Simulation summary

At the PBEsol level, Mg diffusion along the Σ5 (210)[001] symmetric tilt grain boundary in bcc Mo (remark: the same calculation in r2SCAN missed its lab check; may depend on the cell's width) shows an activation energy including any defect formation (along [001]) of 2.83 eV, an activation energy including any defect formation (along [1-20]) of 3.36 eV, an activation energy in the easiest direction minus the bulk's of -1.32 eV and an activation energy in the easiest direction minus the bulk's, plus the segregation energy of -1.85 eV.

According to r²SCAN, Co interface diffusion at the Cu(111) ∥ β-Si3N4(0001) CSL interface (near-coincidence 9:1 cell, rotated through 0°, Si3N4 layer under -0.3% and -0.3% in-plane strain) (remark: this method missed its lab check; an idealized interface) has an activation energy including any defect formation (along [-101]) of 1.96 eV, an activation energy including any defect formation (along [1-21]) of 1.96 eV, an activation energy in the easiest direction minus the bulk's of -0.02 eV and an activation energy in the easiest direction minus the bulk's, plus the segregation energy of -0.28 eV.

According to r²SCAN, Cu transport along the (11-22)/[1-100] symmetric tilt grain boundary in hexagonal close-packed Ru (remark: this method missed its lab check) has an activation energy including any defect formation (along [1-100]) of 4.03 eV, an activation energy including any defect formation (along [11-2-3]) of 3.47 eV, an activation energy in the easiest direction minus the bulk's of -1.28 eV and an activation energy in the easiest direction minus the bulk's, plus the segregation energy of -1.53 eV.

At the r²SCAN level, Co diffusion along the Cu(111)/N-terminated WC-type TaN(0001) coincidence interface (near-coincidence 4:3 cell, rotated through 30°, TaN layer under -0.6% and -0.6% in-plane strain) (remark: this method missed its lab check; an idealized interface) shows an activation energy including any defect formation (along [-101]) of 1.21 eV, an activation energy including any defect formation (along [1-21]) of 1.21 eV, an activation energy in the easiest direction minus the bulk's of -0.78 eV and an activation energy in the easiest direction minus the bulk's, plus the segregation energy of -1.17 eV.

According to r²SCAN+rVV10, bulk diffusion of F in Rh (remark: the same calculation in r2SCAN missed its lab check) has an activation energy including any defect formation of 2.50 eV.

At the r²SCAN level, Co diffusion along the Σ27 (115)[1-10] symmetric tilt grain boundary in fcc Cu (remark: this method missed its lab check) shows an activation energy including any defect formation (along [1-10]) of 1.47 eV and an activation energy including any defect formation (along [55-2]) of 1.69 eV.

According to PBEsol, C transport along the Σ5 (001) twist grain boundary in fcc Ir (remark: the same calculation in r2SCAN missed its lab check) has an activation energy including any defect formation (along [310]) of 1.25 eV, an activation energy including any defect formation (along [-130]) of 1.25 eV, an activation energy in the easiest direction minus the bulk's of -0.49 eV and an activation energy in the easiest direction minus the bulk's, plus the segregation energy of -1.54 eV.

At the r²SCAN level, N diffusion along the coincidence interface of Mo(110) with N-terminated WC-type TaN(0001) (near-coincidence 15:14 cell, rotated through 0.4°, TaN layer under 1.4% and -0.7% in-plane strain) (remark: this method missed its lab check; an idealized interface) shows an activation energy including any defect formation (along [-111]) of 2.43 eV, an activation energy including any defect formation (along [1-12]) of 2.43 eV, an activation energy in the easiest direction minus the bulk's of 1.64 eV and an activation energy in the easiest direction minus the bulk's, plus the segregation energy of -0.52 eV.

According to r²SCAN, Ti diffusion along the coincidence interface of Rh(111) with Ti-terminated TiN(111) (near-coincidence 16:13 cell, rotated through 13.9°, TiN layer under -0.4% and -0.4% in-plane strain) (remark: this method missed its lab check; an idealized interface; metastable, as the host can rebuild around the defect) has an activation energy including any defect formation (along [-101]) of 3.33 eV, an activation energy including any defect formation (along [1-21]) of 3.33 eV, an activation energy in the easiest direction minus the bulk's of -0.39 eV and an activation energy in the easiest direction minus the bulk's, plus the segregation energy of -0.21 eV.

At the RPBE level, Al interfacial diffusion along the coincidence boundary between Ir(111) and 3C-SiC(111) terminated by Si (near-coincidence 4:3 cell, rotated through 30°, SiC layer under 1.9% and 1.9% in-plane strain) (remark: the same calculation in r2SCAN missed its lab check; an idealized interface) shows an activation energy including any defect formation (along [-101]) of 3.68 eV, an activation energy including any defect formation (along [1-21]) of 3.68 eV, an activation energy in the easiest direction minus the bulk's of -0.17 eV and an activation energy in the easiest direction minus the bulk's, plus the segregation energy of -0.45 eV.

At the r²SCAN level, bcc W Σ9 (114)[1-10] symmetric tilt grain boundary, O diffusion (remark: this method missed its lab check) shows an activation energy including any defect formation (along [1-10]) of 0.99 eV, an activation energy including any defect formation (along [22-1]) of 3.11 eV, an activation energy in the easiest direction minus the bulk's of 0.83 eV and an activation energy in the easiest direction minus the bulk's, plus the segregation energy of -2.31 eV.

At the PBEsol level, in-plane diffusion of Ti in the Σ = 7 (321)[-111] symmetric tilt grain boundary of Al (fcc) (remark: the same calculation in r2SCAN missed its lab check; metastable, as the host can rebuild around the defect) shows an activation energy including any defect formation (along [-111]) of 1.51 eV, an activation energy including any defect formation (along [1-45]) of 1.51 eV, an activation energy in the easiest direction minus the bulk's of -0.75 eV and an activation energy in the easiest direction minus the bulk's, plus the segregation energy of -0.75 eV.

At the PBEsol level, diffusion of N along the Σ3 (111) symmetric tilt grain boundary with a [1-10] tilt axis in bcc Ta (remark: the same calculation in r2SCAN missed its lab check) shows an activation energy including any defect formation (along [1-10]) of 2.46 eV, an activation energy including any defect formation (along [11-2]) of 2.46 eV, an activation energy in the easiest direction minus the bulk's of 0.91 eV and an activation energy in the easiest direction minus the bulk's, plus the segregation energy of 0.22 eV.

According to RPBE, C diffusion along the coincidence interface of Cu(001) with TiN(001) (near-coincidence 13:9 cell, rotated through 33.7°, TiN layer under 1.5% and 1.5% in-plane strain) (remark: the same calculation in r2SCAN missed its lab check; an idealized interface) has an activation energy including any defect formation (along [110]) of 1.10 eV, an activation energy including any defect formation (along [-110]) of 1.10 eV, an activation energy in the easiest direction minus the bulk's of 0.04 eV and an activation energy in the easiest direction minus the bulk's, plus the segregation energy of -1.05 eV.

According to RPBE+D4, S diffusion along the coincidence interface of Cu(111) with two sheets of graphene (matched at 12:13 surface cells, rotated by 16.1°, graphene strained by -1.5% and -1.5%) (remark: the same calculation in r2SCAN missed its lab check; an idealized interface) has an activation energy including any defect formation (along [-101]) of 1.24 eV, an activation energy including any defect formation (along [1-21]) of 1.24 eV, an activation energy in the easiest direction minus the bulk's of -0.82 eV and an activation energy in the easiest direction minus the bulk's, plus the segregation energy of -2.27 eV.

At the PBEsol level, H diffusion along the coincidence interface of Cu(111) with Ti(0001) (matched at 4:3 surface cells, rotated by 30°, Ti strained by -0.6% and -0.6%) (remark: the same calculation in r2SCAN missed its lab check; an idealized interface; the defect probably lies lower away from the interface) shows an activation energy including any defect formation (along [-101]) of 0.35 eV, an activation energy including any defect formation (along [1-21]) of 0.35 eV, an activation energy in the easiest direction minus the bulk's of -0.05 eV and an activation energy in the easiest direction minus the bulk's, plus the segregation energy of -0.70 eV.

According to r²SCAN, B interfacial diffusion along the coincidence boundary between Cu(111) and 3C-SiC(111) terminated by Si (near-coincidence 13:9 cell, rotated through 13.9°, SiC layer under -1.4% and -1.4% in-plane strain) (remark: this method missed its lab check; an idealized interface) has an activation energy including any defect formation (along [-101]) of 1.40 eV, an activation energy including any defect formation (along [1-21]) of 1.40 eV, an activation energy in the easiest direction minus the bulk's of 0.45 eV and an activation energy in the easiest direction minus the bulk's, plus the segregation energy of -0.55 eV.

According to PBEsol, self-diffusion along the Σ9 (114)[1-10] symmetric tilt GB in fcc Au (remark: the same calculation in r2SCAN missed its lab check) has an activation energy including any defect formation (along [1-10]) of 0.80 eV and an activation energy including any defect formation (along [22-1]) of 1.07 eV.

At the RPBE level, Ge diffusion along the coincidence interface of Ru(0001) with Ti-terminated TiN(111) (near-coincidence 16:13 cell, rotated through 13.9°, TiN layer under 0.3% and 0.3% in-plane strain) (remark: the same calculation in r2SCAN missed its lab check; an idealized interface) shows an activation energy including any defect formation (along [2-1-10]) of 3.34 eV, an activation energy including any defect formation (along [01-10]) of 3.34 eV, an activation energy in the easiest direction minus the bulk's of -0.82 eV and an activation energy in the easiest direction minus the bulk's, plus the segregation energy of -1.46 eV.